{"formula": "Be3P2", "sg": "I-42d", "xc": "BEEF-vdW", "net spin moment [Bohr magnetons per atom]": 0.0}
{"formula": "As2Eu5Te", "sg": "I4/mcm", "xc": "PBE", "net spin moment [Bohr magnetons per atom]": 4.6}
{"formula": "AlCrO6V2", "sg": "R3", "xc": "r2SCAN+U", "average volume per atom [A^3/atom]": 10}
{"formula": "Mg4Mn5(AsO4)6", "sg": "Pc", "xc": "r2SCAN+U", "density [g/cm³]": 4.08, "energy above the convex hull of competing phases [meV/atom]": 15}
{"formula": "CPTa2", "sg": "P6_3/mmc", "xc": "r²SCAN", "modulus of rigidity (G) [GPa]": 154, "elastic modulus (E) [GPa]": 383}
{"formula": "ThS2", "sg": "P63mc", "xc": "HSE06", "calculated smallest direct band-gap energy Eg,dir [eV]": 3.67}
{"formula": "B2CoF2O3", "sg": "Cm", "xc": "r2SCAN+U", "net spin moment [Bohr magnetons per atom]": 0.0}
{"formula": "Rb2CO3", "sg": "P21/c", "xc": "r²SCAN", "calculated smallest direct band-gap energy Eg,dir [eV]": 4.15}